Calculated properties

Within RPBE on r2SCAN geometries, Bi migration by the vacancy mechanism in NbC (Fm-3m) (on C's site, paired with a vacancy of C) (remark: not checked against measurements; the ideal crystal is unstable in this method) is found to have a solute-vacancy binding energy (positive if they attract) of 0.00 eV.